First-principles data

When the AuPdSn2(11-20) surface [P-3m1, trigonal] (6.3 Å thick) is calculated with DFT-LDA, the calculated band gap is 0.00 eV.